First-principles data

Crystal	Symmetry	Method	Result	lab value
Co₂B	C2/m, no. 12	DFT (r2SCAN)	crystallographic density Dx 8.124 g/cm3; mean nearest-neighbor separation 1.966 angstrom; unit-cell edge length a 8.034 angstrom; unit cell dimension b 2.776 angstrom; c 5.758 angstrom; conventional unit cell angle β 125.0 degrees	Co2B (I4/mcm): density = 8100 kg/m³
HfSi2	P6422	DFT (r2SCAN)	crystallographic density Dx 8.112 g/cm3; mean nearest-neighbor separation 2.666 angstrom; unit-cell edge length a 4.938 angstrom; c 6.823 angstrom; average distance from the Hf site to its 10 nearest neighbors 2.793 angstrom	HfSi2 (Cmcm): density = 8.03 g/cm³ (theoretical density)